ScNiSi2 (Cmcm) | r2SCAN | reflectivity for light of wavelength 450 nm 48 % | reflectivity for light of wavelength 550 nm 49 % | reflectivity for light of wavelength 633 nm 46 % | reflectivity for light of wavelength 650 nm 46 %
CaMgPd2Ga2 (P-3m1) | r2SCAN | reflectivity for light of wavelength 450 nm 42 % | reflectivity for light of wavelength 550 nm 77 % | reflectivity for light of wavelength 633 nm 79 % | reflectivity for light of wavelength 650 nm 79 %
Cs4Au3 (I-43d) | r2SCAN | reflectivity for light of wavelength 450 nm 13 % | reflectivity for light of wavelength 550 nm 7 % | reflectivity for light of wavelength 633 nm 2 % | reflectivity for light of wavelength 650 nm 2 %
MnCo2 (P-3m1) | r2SCAN | reflectivity for light of wavelength 450 nm 53 % | reflectivity for light of wavelength 550 nm 55 % | reflectivity for light of wavelength 633 nm 57 % | reflectivity for light of wavelength 650 nm 58 %